DFT results

InSb (F-43m), inclusion of four hexagonally stacked layers on (111), both faces together / PBEsol on r2SCAN geometries (remark: not checked against measurements) / planar fault energy 70.2 mJ/m²
GaSb (F-43m, no. 216), anti-phase boundary on the (110) plane, electron concentration 10×10²⁰ cm⁻³ / r2SCAN (remark: not checked against measurements) / planar fault energy 183 mJ/m²
Cd (P63/mmc, no. 194), I3 (T2) fault on the (0001) plane / PBEsol on r2SCAN geometries (remark: not checked against measurements) / planar fault energy 59.6 mJ/m²
Ir (Fm-3m, no. 225), intrinsic stacking fault (ISF) on (111), using a short periodic cell / RPBE on r2SCAN geometries (remark: the same calculation in r2SCAN missed its lab check on alloys) / planar fault energy 373 mJ/m²
AlN (P63mc, no. 186), cubic stacking band of 4 layers on (0001), both interfaces combined / HSE06 on r2SCAN geometries (remark: not checked against measurements) / planar fault energy 464 mJ/m²
Sc (P63/mmc, no. 194), deformation-type intrinsic stacking fault (I2) on (0001) / LDA on r2SCAN geometries (remark: not checked against measurements) / planar fault energy 148 mJ/m²
Nb (Im-3m, no. 229), coherent (112) twin boundary, 2% biaxial in-plane compression, following lateral sliding out of the ideal configuration / PBEsol on r2SCAN geometries (remark: not checked against measurements) / planar fault energy 282 mJ/m²
CdTe (F-43m), intrinsic stacking fault on (111), with 2×10²⁰ free holes per cm³ / r2SCAN (remark: not checked against measurements) / planar fault energy 9.4 mJ/m²
ScAl3 (Pm-3m, no. 221), coherent (111) twin boundary, compressed by 3% perpendicular to the plane, with the work term for that constant stress included / r2SCAN (remark: not checked against measurements) / planar fault energy 36.4 mJ/m²
ZnSe (F-43m, no. 216), coherent (111) twin boundary, rotation twin, n = 10×10²⁰ cm⁻³ / HSE06 on r2SCAN geometries (remark: not checked against measurements; the cell has little or no gap) / planar fault energy 10.6 mJ/m²
AlNi (Pm-3m, no. 221), anti-phase boundary on the (110) plane, nominal translation 1/2[1-11], laterally offset from the ideal structure, under equibiaxial in-plane compressive strain of 2% / RPBE on r2SCAN geometries (remark: the same calculation in r2SCAN missed its lab check) / planar fault energy 459 mJ/m²
Y (P63/mmc, no. 194), (0001) I1 intrinsic stacking fault / LDA on r2SCAN geometries (remark: not checked against measurements) / planar fault energy -9.2 mJ/m²
BN (P63mc, no. 186), prismatic stacking fault (PSF) on the (11-20) plane, one half-crystal displaced by 1/2[1-101] relative to the other / r2SCAN (remark: not checked against measurements) / planar fault energy 2397 mJ/m²
GaP (F-43m, no. 216), intrinsic stacking fault (ISF) on (111) / LDA on r2SCAN geometries / planar fault energy 41.2 mJ/m²
GaN (P63mc), I1 stacking fault on (0001), with 2×10²⁰ free holes per cm³ / LDA on r2SCAN geometries (remark: not checked against measurements) / planar fault energy 18.7 mJ/m²
AlSb (F-43m, no. 216), intrinsic stacking fault (ISF) on (111), 3% tensile strain normal to the plane, including the work done against the constant normal stress / LDA on r2SCAN geometries (remark: not checked against measurements) / planar fault energy 16.5 mJ/m²
Re (P63/mmc), I2 stacking fault on (0001), under 2% tensile biaxial strain in the plane / PBEsol on r2SCAN geometries (remark: not checked against measurements) / planar fault energy 218 mJ/m²
the I2 stacking fault on (0001) in a random wurtzite Ga0.5In0.5N alloy, without segregation / HSE06 on r2SCAN geometries (remark: the same calculation in r2SCAN missed its lab check; probably too high, by a chance of its cells) / specific fault energy 94.4 mJ/m²
InN (P63mc, no. 186), prismatic stacking fault (PSF) on the (11-20) plane, one half-crystal displaced by 1/2[1-101] relative to the other / PBEsol on r2SCAN geometries (remark: not checked against measurements) / planar fault energy 627 mJ/m²
SiC (F-43m), antiphase boundary on (110), after sliding sideways from the ideal structure / HSE06 on r2SCAN geometries (remark: not checked against measurements) / planar fault energy 2180 mJ/m²
BeSe (F-43m, no. 216), extrinsic SF on (111) / LDA on r2SCAN geometries (remark: not checked against measurements) / planar fault energy 23.1 mJ/m²
BAs (F-43m, no. 216), coherent (111) twin boundary, rotation twin, 3% compression along the plane normal, enthalpy at that constant normal stress / HSE06 on r2SCAN geometries (remark: not checked against measurements) / planar fault energy 40.8 mJ/m²
TaIr3 (Pm-3m, no. 221), anti-phase boundary on the (001) plane, one half-crystal displaced by 1/2[110] relative to the other / r2SCAN (remark: this method missed its lab check) / planar fault energy 682 mJ/m²
CoAl (Pm-3m), antiphase boundary on (110), with a shift of 1/2[1-11], after sliding sideways from the ideal structure, under 2% compressive biaxial strain in the plane / r2SCAN (remark: this method missed its lab check) / planar fault energy 1247 mJ/m²